Simulation summary

The (1 0 0) face of Cd₃Zn₂SeTe₄ (space group I4̄m2, #119) (4.4 Å thick film) was studied in HSE06 hybrid DFT, where its average nearest-neighbor distance equals 2.623 Å, its extent of the slab's atomic coordinates along the surface normal equals 2.997 Å and its shortest interatomic distance equals 2.376 Å.
The (0 0 1) face of MnAlSi (space group P4/nmm, #129) (22.8 Å thick film) was studied in DFT (PBEsol), where its average nearest-neighbor distance equals 2.441 Å, its extent of the slab's atomic coordinates along the surface normal equals 20.67 Å and its shortest interatomic distance equals 2.392 Å.
The (101̄0) face of NaGeSb (space group P6₃mc, #186) (10.4 Å thick film) was studied in DFT (PBEsol), where its average nearest-neighbor distance equals 2.812 Å, its extent of the slab's atomic coordinates along the surface normal equals 9.325 Å and its shortest interatomic distance equals 2.662 Å.
The (010) surface of ZnVO3 (space group Cmcm) (15.2 Å film) was studied in HSE06 hybrid DFT, where its average nearest-neighbor distance equals 1.807 Å, its extent of the slab's atomic coordinates along the surface normal equals 14.82 Å and its shortest interatomic distance equals 1.569 Å.